{"formula": "β-Si3N4(0001) slab capped with 6.0 NH2/nm² and 6.0 NH/nm²", "case": "etch step (*N)2(*NH)Si(CH3) + HF(g) + H2O(g) → (*N)2SiF(CH3)···*NH2 + H2O(g) (HF adding across the Si-N back bond (to *NH), with H2O as the proton's relay), periodic slab with a lateral area of 1.50 nm²", "xc": "HSE06-D3(BJ)//r2SCAN+rVV10", "remark": "not checked against measurements; a better way to the gas may need less", "E_des of the gaseous product [eV]": 0.68}
{"formula": "ordered Hf0.5Zr0.5O2", "sg": "Pc", "case": "complex formed by a Si substitutional on Hf and a Sr substitutional on Hf, polar orthorhombic phase, Hf and Zr in alternate (001) planes, charge -2, C1 symmetry, local vibrational mode: the 2nd highest of 3", "xc": "HSE06 at r2SCAN's lattice", "remark": "its lab check passed, but had no case like this", "harm. freq. [1/cm]": 848}
{"formula": "ZnSe", "case": "Se vacancy, charge 0, atom: Zn with 3 Se at 2.52 to 2.60 Å and 2 Zn at 2.92 to 2.93 Å, 1.9 Å from the defect", "xc": "DFT (r2SCAN)", "remark": "the vacancy's electrons may be shared out unevenly", "QTAIM atomic charge of Zn in the ground state [e]": 0.55, "Zn Bader charge variation ΔQ with respect to the perfect lattice [e]": -0.25}
{"formula": "monoclinic ZrO2", "sg": "P21/c", "case": "S on O's site, charge +1, spin 1/2, on the O site with 3 Zr at a mean 2.09 Å, about C1 symmetry, nucleus: O with 3 Zr at 2.08 to 2.16 Å, 2.6 Å from the atom with the most spin", "xc": "hybrid DFT (HSE06)", "remark": "this charge is never the stable one", "¹⁷O isotropic hyperfine coupling constant [MHz]": -5.94, "A_dip(¹⁷O) (A∥ = A_iso + 2A_dip) [MHz]": -4.33, "¹⁷O quadrupole coupling constant [MHz]": -1.29, "electric field gradient asymmetry parameter": 0.66, "N↑ − N↓ in the atom's Voronoi cell [electrons]": 0.025, "site-projected net spin of s character (PAW sphere) [electrons]": 0.001}
{"formula": "isolated Ge adatom on O-terminated TiN(111) (a full O monolayer in place of the next N layer)", "xc": "r2SCAN+rVV10", "remark": "this method missed its lab check on barriers; an idealized termination", "Ed (hopping, easiest direction) [eV]": 0.279}
{"formula": "clean (110) surface of NiAl", "case": "N atom (in a molecule with no bond to the surface; bonded to 2 C and Ta; N-C 1.44 to 1.45 Å, N-Ta 2.04 Å; one of 4 alike) of intact adsorbed Ta(NMe2)5, adsorbed at a surface density of 1.08 × 10¹⁴ per cm²", "xc": "r2SCAN ΔSCF on r2SCAN+rVV10 geometries", "remark": "not checked against measurements", "initial-state part of the N 1s shift (relative to N bonded to 2 C and Ta in gaseous Ta(NMe2)5, a mean over 4 such atoms, after adding the adsorbate-free surface's work function) [eV]": 0.73}
{"formula": "amorphous In-Zn oxide (In:Zn = 5:1)", "case": "In atom (bonded to 5 O and 1 H; to 6 O without the defect; 1.90 Å from the defect) at an O vacancy holding two H (charge 0; as two H on metals; the missing O was bonded to 2 In and 1 Zn; nearest metals Zn at 2.0 Å, In at 2.2 Å, In at 2.5 Å, Zn at 2.7 Å and In at 3.5 Å)", "xc": "DFT (r2SCAN)", "remark": "not checked against measurements; a learned potential made the glass; includes a lasting rearrangement of the glass; with the core hole its sign may differ", "initial-state In 1s core-level binding energy shift relative to the In average in the defect-free film [eV]": 0.26, "defect-induced initial-state shift in the In 1s binding energy of the same atom [eV]": 0.19}
{"formula": "amorphous In-Ga-Zn oxide (In:Ga:Zn = 3:1:1)", "case": "In atom (with a share of the trapped electrons; neighbours O at 2.15, 2.17, 2.23, 2.32 and 2.33 Å; nearest metal Ga at 3.03 Å; 1.99 Å from the defect) at an O vacancy with one H 2.2 Å away (charge -1; as H on metal; the missing O was bonded to 4 In; the metals nearest to the vacant site are In at 1.8 Å, In at 2.0 Å, In at 2.4 Å, In at 2.6 Å and In at 3.7 Å)", "xc": "DFT (r2SCAN)", "remark": "not checked against measurements; a learned potential made the glass; it may ionize in a larger cell; metals trap two of the electrons, and in HSE06 such forms are almost never as stable as charge +1; without the cell's charged background, about 0.2 eV higher per unit of positive charge; with the core hole its sign may differ", "initial-state In 1s core-level binding energy shift relative to the In average in the defect-free film [eV]": 0.35, "defect-induced initial-state shift in the In 1s binding energy of the same atom [eV]": 0.31}